compound	symmetry	system	theory	remark	single stable charge state of the dopant [e]
B1 PbS	-	cobalt at the lead position (CoPb)	HSE06 hybrid DFT	this method missed its lab check	0.00
ordered Mg0.25Zn0.75Se	P-43m	cadmium at the magnesium position (CdMg), chemically ordered alloy	r2SCAN with HSE06 band edges	-	0.00
zinc-blende InSb	F-43m	interstitial Pd	DD-RSH-CAM	a lower state may be missing; a further charge may be stable; this method missed its lab check	0.00
BiSbTe3	P2/m	aluminum at the antimony position (AlSb), chemically ordered alloy	HSE06 hybrid DFT	a further charge may be stable; this method missed its lab check	0.00
orthorhombic GeSe	-	calcium at the germanium position (CaGe)	HSE06 hybrid DFT	-	0.00
ordered Mg0.75Cd0.25Te	P-43m	sulfur at the tellurium position (STe), chemically ordered alloy	HSE06 hybrid DFT	-	0.00
zinc blende CdTe	-	argon interstitial defect (Ar_i)	HSE06 hybrid DFT	a lower state may be missing; this method missed its lab check	0.00
Al2SbAs	P-4m2	P on As's site, an ordered alloy	DD-RSH-CAM	-	0.00
c-BAs	-	rhenium at the boron position (ReB)	r2SCAN with HSE06 band edges	-	0.00